Task: estimate the rev-vdW-DF2 result for the reaction Sc(Me-amd)Cp2* → Sc(Me-amd)(Cp)* + (Cp)* on Sc/Si-terminated ScSi(010) (axes c < a < b) (Me-amd: N,N'-dimethylacetamidinate).
Answer: Sc-C separation at the saddle point for the dissociating bond 3.10 angstrom, magnitude of the TS imaginary frequency with the slab atoms held fixed 33 cm^-1, q_Bader(ads) at the TS -1.22 e and ZPE correction to Ea,fwd -0.04 eV